Li$_{2}$BaBiP (space group I4mm) | PET-OMat-S (machine-learned potential) | elastic constant C44: 26.75 GPa | Poisson's ratio (Hill average): 0.156 | longitudinal speed of sound in a polycrystal: 3.861 km/s | transverse speed of sound in a polycrystal: 2.465 km/s | elastic Debye temperature: 276.2 K